DFT results

[r²SCAN+D3(BJ)] LiO8 (Cm) (remark: doubtful: the cells may differ in a second way, such as a distortion that only some of them made, so their differences needn't come from the stated change): density of states within about 0.2 eV of the Fermi level = 0.271 states/eV per atom
[SevenNet-0 (machine-learned potential)] CuWNbTa (P4mm): formation energy = 0.0 eV/atom
[HSE06] Ni4Co (Immm): magnetic moment = 1.1 μB/atom
[PET-OMat-S (machine-learned potential)] ordered AgSe0.75S0.25 (Pm): formation energy = 0.0 eV/atom